First-principles data

monoclinic Ba$_{4}$Sb$_{2}$O (space group P2$_{1}$/m, monoclinic) / r2SCAN+rVV10 / C$_{11}$ 43.5 GPa / C$_{12}$ 11.0 GPa / C$_{13}$ 17.2 GPa / C$_{22}$ 42.8 GPa / C$_{23}$ 13.2 GPa / C$_{33}$ 67.6 GPa